compound; system; functional; remark; result
the reaction AlI* → Al* + I* on Al/Cu-terminated η2-CuAl(001) (axes b < c < a); -; RPBE//rev-vdW-DF2; this method puts whole depositions too far uphill; ΔE of reaction with adsorbates at infinite separation -0.14 eV
surface reaction N2H4(ads) → 2 NH2(ads) on Rh(111) with 1.3 preadsorbed Cp ligands per nm²; 1.57 nm² cell; r2SCAN+rVV10//rev-vdW-DF2; "not checked against measurements; the slab's lower magnetic state isn't used"; ΔE of reaction with adsorbates at infinite separation -1.54 eV
the reaction CCCH2CH2CH(O)CO* → CCCH2CH2CHO* + CO* on Ir(100); -; r2SCAN+rVV10//rev-vdW-DF2; not checked against measurements; ΔE of reaction with adsorbates at infinite separation -1.24 eV
α-cristobalite SiO2(101) with 4.9 NH2 per nm²; "etch step (*O)SiF3 + HF(g) + HF(g) → *OH + HF(g) + SiF4(g) (HF breaking the last Si-O back bond, with a second HF as the proton's relay; once the site has reacted with 2 HF), 1.63 nm² cell"; rev-vdW-DF2//r2SCAN+rVV10; "not checked against measurements; the surface is metastable, as it has a lower form"; "energy of the separated products relative to the separated reactants 0.09 eV; reaction energy ΔE at the most favourable site found (isolated reactants to isolated products) -0.08 eV; reaction energy from separated reactants to adsorbed products -0.91 eV"
the reaction Al(CH2CHCH2)Cl2* → Al(CH2CHCH2)Cl* + Cl* on Al-terminated Ni2Al3(10-11); -; rev-vdW-DF2; this method puts whole depositions too far uphill; ΔE of reaction with adsorbates at infinite separation -0.40 eV
N2H4* → NH2NH* + H* on Cp-precovered Mo(321) (2.4 Cp/nm²); 1.67 nm² cell; RPBE//rev-vdW-DF2; "not checked against measurements; the layer has a lower arrangement that the search missed"; ΔE of reaction with adsorbates at infinite separation -0.72 eV